Simulation summary

| compound | theory | remark | n-type Schottky barrier height [eV] | p-type Schottky barrier height [eV] |
|---|---|---|---|---|
| Zr$_5$Si$_3$/Si (110) stack, with Pd segregation | r2SCAN with HSE06 band edges | this method failed its lab check | 0.62 | 0.50 |